| Crystal | Symmetry | Method | net spin moment [μ_B/atom] |
|---|---|---|---|
| Mg8ZnBe7Te16 | #82 | HSEsol | 0.00 |
| Sr5Al9 | R-3m | DFT (r2SCAN) | 0.00 |
| BaNi2Zn9 | #141 | r2SCAN+rVV10 | 0.00 |
| Sr3Pt | #182 | DFT (r2SCAN) | 0.00 |